Within DFT (PBEsol), orthorhombic Cu2SiS2Se (Imm2) is found to have a Debye temperature ΘD from the average sound velocity of 352.8 K.

Within vdW-DF-cx, the (100) orthorhombic CuBiO3 surface (Pnma) (t_film = 6.6 Å) (remark: doubtful: it includes the strain energy of another functional's geometry) is found to have a surface formation energy of 0.78 J/m2.